DFT results

[optB88-vdW//rev-vdW-DF2] reaction Mo(N(CH3)2)4(g) + 2 N2H4(g) → Mo(s) + 8 HCN(g) + 12 H2(g) (remark: this method missed its lab check, putting depositions too far uphill): reaction energy (electronic) = 12.18 eV, Gibbs reaction energy at 200 °C, all gases at 1 bar each = -1.99 eV, Gibbs reaction energy at 300 °C, all gases at 1 bar each = -4.30 eV, Gibbs reaction energy at 400 °C, all gases at 1 bar each = -6.65 eV
[RPBE//rev-vdW-DF2] the reaction Ru(C6H6)(chd)(g) + 2 H2(g) → Ru(s) + C6H6(g) + 3 C2H4(g), chd: 1,3-cyclohexadiene (remark: this method missed its lab check, putting depositions too far uphill): reaction energy (electronic) = -1.06 eV, Gibbs reaction energy at 200 °C, all gases at 1 bar each = -2.06 eV, Gibbs reaction energy at 300 °C, all gases at 1 bar each = -2.31 eV, Gibbs reaction energy at 400 °C, all gases at 1 bar each = -2.55 eV
[r²SCAN+rVV10//rev-vdW-DF2] reaction Rh(C2H4)2Cp(g) + 25/2 N2O(g) → Rh(s) + 2 C2H4(g) + 5 CO2(g) + 25/2 N2(g) + 5/2 H2O(g) (remark: this method missed its lab check, putting depositions too far uphill): reaction energy (electronic) = -30.88 eV, Gibbs reaction energy at 200 °C, all gases at 1 bar each = -37.60 eV, Gibbs reaction energy at 300 °C, all gases at 1 bar each = -38.88 eV, Gibbs reaction energy at 400 °C, all gases at 1 bar each = -40.17 eV
[RPBE//rev-vdW-DF2] reaction Ir(CH2CHCHCH2)Cp(g) + 81/8 O2(g) → Ir(s) + 9 CO2(g) + 13/4 H2(g) + 9/4 H2O(g) (remark: this method missed its lab check, putting depositions too far uphill): reaction energy (electronic) = -41.85 eV, Gibbs reaction energy at 200 °C, all gases at 1 bar each = -43.85 eV, Gibbs reaction energy at 300 °C, all gases at 1 bar each = -44.21 eV, Gibbs reaction energy at 400 °C, all gases at 1 bar each = -44.59 eV
[rev-vdW-DF2] reaction MoF6(g) + 7 SiH2Cl2(g) → MoSi2(s) + 7/2 SiCl4(g) + 3/2 SiF4(g) + 7 H2(g) (remark: this method missed its lab check, putting depositions too far uphill): reaction energy (electronic) = -8.02 eV, Gibbs reaction energy at 200 °C, all gases at 1 bar each = -9.56 eV, Gibbs reaction energy at 300 °C, all gases at 1 bar each = -9.82 eV, Gibbs reaction energy at 400 °C, all gases at 1 bar each = -10.10 eV
[RPBE//rev-vdW-DF2] reaction NiCp(NO)(g) + 2/3 Si3H8(g) → NiSi2(s) + CpH(g) + 13/6 H2(g) + NO(g) (remark: this method missed its lab check, putting depositions too far uphill): reaction energy (electronic) = -0.09 eV, Gibbs reaction energy at 200 °C, all gases at 1 bar each = -1.50 eV, Gibbs reaction energy at 300 °C, all gases at 1 bar each = -1.78 eV, Gibbs reaction energy at 400 °C, all gases at 1 bar each = -2.05 eV